{"formula": "amorphous InGaZnO4 of low density (5.53 g/cm³)", "case": "O atom (bonded to 2 In and 1 Ga; 2.38 Å from the defect) at an O vacancy (charge 0; the missing O was bonded to 1 In, 2 Ga and 1 Zn; nearest metals Zn at 1.5 Å, Ga at 1.7 Å, Ga at 2.3 Å, In at 2.4 Å and Ga at 3.7 Å)", "xc": "HSE06 on r2SCAN geometries", "remark": "such values missed their lab check; a learned potential made the glass", "quadrupole coupling C_Q of ¹⁷O [MHz]": 6.08}